r²SCAN run on Mg4Rh7P6 (space group Im-3m, cubic) finished: wavelength of the dip in reflectivity = 490 nm, reflectivity at the dip = 46 %